DFT results

When ordered ZnS0.2Se0.8 in I-4m2 is calculated with DFT-PBEsol, the formation energy per atom is -0.70 eV atom⁻¹.

We ran DFT (LDA) on AlBNP in Pmc21 and found that its formation energy per atom is -0.73 eV atom⁻¹.

When BrO2PbSb in I4mm is calculated with DFT-PBEsol, the formation energy per atom is -1.29 eV atom⁻¹.

We ran r2SCAN+rVV10 on MgBi2F8 in C2/m and found that its formation energy per atom is -2.96 eV atom⁻¹.

We ran r2SCAN-L on NaSbSe2 in R3m and found that its formation energy per atom is -0.66 eV atom⁻¹.

We ran r2SCAN+rVV10 on InLu2S in R-3m and found that its formation energy per atom is -1.36 eV atom⁻¹.

We ran DFT-HSE06 on Al3Bi4Ga2P in R3m and found that its formation energy per atom is -0.09 eV atom⁻¹.

We ran MACE-MPA-0 (machine-learned potential) on CdBiO2I in I4mm and found that its formation energy per atom is -1.13 eV atom⁻¹.

When Ba2PdCuAl6 in R-3m is calculated with DFT-PBEsol, the formation energy per atom is -0.35 eV atom⁻¹.

We ran MS1 on Ag2BaS2 in I4/mmm and found that its formation energy per atom is -0.89 eV atom⁻¹.

We ran DFT-HSE06 on Si7Zr in Fm-3m and found that its formation energy per atom is 0.26 eV atom⁻¹.

When CdCu2Se2SiTe2 in Fmm2 is calculated with PET-OMAD-S (machine-learned potential), the formation energy per atom is -0.23 eV atom⁻¹.

We ran RPA@r2SCAN on RbBeSb in P-6m2 and found that its formation energy per atom is -0.35 eV atom⁻¹.

When HfMgPd2 in Fm-3m is calculated with DFT-HSE06, the formation energy per atom is -0.82 eV atom⁻¹.

We ran RPA@r2SCAN on LiRh2Sn in Fm-3m and found that its formation energy per atom is -0.59 eV atom⁻¹.

We ran vdW-DF-C09 on C2InSiTi4 in P-6m2 (remark: doubtful: it includes the strain energy of another functional's geometry) and found that its formation energy per atom is -0.85 eV atom⁻¹.